4H-CSi (space group P63mc, No. 186), Y at the Si position, substitutional 2a site bonded to 4 C, mean bond length at the site 1.88 Å, chemical-potential limit that minimises the formation energy, μ_Y − μ_Y(elemental) = -1.23 eV, μ_Si − μ_Si(elemental) = -0.58 eV
functional: r²SCAN with HSE06 band edges
remark: not converged with the cell's size; not checked against measurements
formation energy E_f of the defect with charge +1 for a Fermi level at the top of the valence band: 4.28 eV
formation energy E_f of the defect with charge 0 for a Fermi level at the top of the valence band: 4.73 eV
formation energy E_f of the defect with charge -1 for a Fermi level at the top of the valence band: 5.71 eV
defect formation energy at mid-gap: 4.15 eV

Ti-substituted wurtzite GaN (cation-site fraction 18.8%) with compensating cation vacancies (cation-site fraction 6.25%), relaxed lattice parameters and positions (zero stress), one Ga36Ti9N48 SQS, no configurational averaging
functional: r²SCAN+rVV10
average Born effective charge of Ga perpendicular to the c axis: 2.74 e
mean Born effective charge of gallium parallel to the c axis: 2.89 e
average Born effective charge of Ti perpendicular to the c axis: 3.37 e
mean Born effective charge of titanium parallel to the c axis: 3.75 e
average Born effective charge of N perpendicular to the c axis: -2.69 e
mean Born effective charge of nitrogen parallel to the c axis: -2.87 e

HfO2 with the monoclinic P21/c structure and 6.25% cationic substitution by Ce, -1% biaxial strain relative to the polar phase's (001) plane, lowest-energy orientation for this phase, one Hf30Ce2O64 SQS cell
functional: r²SCAN+rVV10
Z*(Ce), mean: 5.49 e
Z*(Hf), mean: 5.18 e
Z*(O), mean: -2.60 e

MgO (space group Fm-3m), P on O's site, with the pure elements as reservoirs
functional: HSE06 hybrid DFT
remark: an unsure finite-size correction; not checked against measurements
formation energy E_f of the defect with charge +5 for a Fermi level at the top of the valence band: 0.39 eV

C (space group Fd-3m, No. 227), substitutional Cr, 1×10^20 uncharged defects per cm³, each with 2 unpaired electrons
functional: r²SCAN + T-matrix and Boltzmann transport
remark: this method missed its lab check; leaves out scattering by the defect's spin or reorientation
LTC at 300 K with the defect modelled solely by its mass difference ΔM: 698 W/mK
phonon thermal conductivity at 300 K with defect-induced force-constant changes but no mass difference: 751 W/mK

intermediate of the gas-phase silylation Ir(Me-amd)(CO)2 + SiH4 → Ir(SiH3)(CO)2 + HMe-amd, singlet, whose only reacting bonds are the old Ir-N and the new Ir-Si; HMe-amd: N,N'-dimethylacetamidine, Me-amd: N,N'-dimethylacetamidinate
functional: ωB97X-D3(BJ)
d(Ir–N) for the bond broken by the reaction: 2.10 Å
Ir–N Mayer BO (bond cleaved in the reaction): 0.85
d(H–Si) for the bond broken by the reaction: 2.79 Å
H–Si Mayer BO (bond cleaved in the reaction): 0.06
separation of the iridium and silicon atoms between which the reaction forms a bond: 2.40 Å
bond order (Mayer) of the Ir–Si bond formed on going from reactants to products: 0.84

low-density a-InGaZnO4 model with ρ = 5.24 g·cm⁻³, In atom (neighbours O at 2.10, 2.11, 2.12, 2.14 and 2.17 Å; nearest metal Ga at 3.13 Å; 4.79 Å from the defect) at an O vacancy (charge +1; the missing O was bonded to 2 Ga and 2 Zn; nearest metals Ga at 1.7 Å, Zn at 2.1 Å, Zn at 2.3 Å, Ga at 2.6 Å and Zn at 3.5 Å)
functional: r2SCAN meta-GGA
remark: a learned potential made the glass; the structure isn't a minimum in HSE06; this form is never the stable one in HSE06
site-projected s spin magnetisation (PAW sphere): 0.005 electrons
α minus β p-electron population in the atom's PAW sphere: 0.003 electrons
d component of the site-projected spin magnetisation (PAW sphere): 0.001 electrons

bare Mo(110), Hf atom (bonded to 3 N and 5 C) of intact adsorbed HfCp(NMe2)3, coverage 0.89 per nm²
functional: RPBE ΔSCF on r²SCAN+rVV10 geometries
remark: not checked against measurements; less sure for a transition metal in a compound
core-level Hf 4f7/2 binding-energy shift (relative to Hf bonded to 3 N and 5 C in gaseous HfCp(NMe2)3, after adding the adsorbate-free surface's work function): -0.15 eV

methylated amorphous SiO2 (a model of SiOCH), with 2.8 Si-CH3 and 1.4 OH per nm², (benzene)(1,3-cyclohexadiene)ruthenium adsorbed on a full inhibitor layer of acetic acid (bound by AcOH + OH* → C2H3O2* + H2O; 0.7 per nm²), 1.45 nm² cell
functional: r²SCAN+rVV10
remark: not checked against measurements; one patch of a glass that a learned potential made; the slab may have a lower form
molecular adsorption energy (negative if bound): -0.60 eV

a-InZnO (In:Zn = 1:1), O atom (bonded to 1 In and 3 Zn at 1.95 to 2.08 Å), sample 2, generated by quenching, no defect introduced
functional: r2SCAN meta-GGA
remark: such values missed their lab check; a learned potential made the glass
¹⁷O quadrupole coupling constant (C_Q): -3.21 MHz
asymmetry parameter η of the electric field gradient tensor: 0.51

a-Al2O3 with a surface fluorine concentration of 7.2 at./nm², etch step *AlF + HF(g) → *AlF-F + H (on 1 O) (HF splitting its H-F bond), at a site with one Al that starts bonded to F at 1.78, O at 1.80, O at 1.88, O at 1.88 and O at 1.88 Å, 1.11 nm² cell
functional: r²SCAN+rVV10
remark: one patch of a glass that a learned potential made; one site of one small amorphous model; the surface is metastable, as it has a lower form
highest occupied level of the slab relative to the vacuum level before reaction: -8.39 eV
lowest unoccupied level of the slab relative to the vacuum level before reaction: -3.91 eV
difference in outward supercell dipole between the transition state and the starting surface (TS minus surface): -0.03 e Å

amorphous HfO2 with 6.7 OH per nm², C atom (bonded to 3 H and N; one of 6 alike) of intact adsorbed ZrCp(NMe2)3, coverage 0.84 per nm²
functional: r²SCAN ΔSCF on r²SCAN+rVV10 geometries
remark: its lab check passed, but had no case like this; one small patch, and a learned potential made the glass; a bond of the surface opens
EB(C 1s) (adsorbate-free surface E_vac = 0, calibrated to one experimental line): 290.04 eV

layered hexagonal (held flat) GaN with Mg on 12.5% of the cation sites and Zr on 12.5% of the cation sites, stress-free, one quasi-random Ga36Mg6Zr6N48 cell
functional: r²SCAN+rVV10
effective coordination number (ECN) of N: 3.8
mean bond length around N: 1.996 Å

Ru(cyclo[CH2CHCHCHCHCH]) adsorbed on Ru/Si-terminated CsCl-type RuSi(110)
functional: rev-vdW-DF2
total net Bader charge summed over the adsorbate atoms: -0.11 e
adsorbate-induced work function change, one adsorbate per 0.97 nm²: -0.96 eV
highest adsorbate normal-mode frequency (harmonic approximation): 3097 1/cm

N on S's site beside a vacancy of S across the layer in free-standing monolayer 2H-WS2
functional: r²SCAN+rVV10
lowest-energy charge state for a mid-gap Fermi level: 0.00 e

gaseous PdO, name: palladium monoxide
functional: ωB97M-V//ωB97X-D3(BJ)
multiplicity of the most stable spin state: 3